First-principles data

GLLB-SC predicts that BTe [Fmm2, #42] has a calculated smallest direct gap of 3.056 eV.

HSE06 gives FInO3Se [P21/m, #11] a volume of 15.1 Å³ per atom.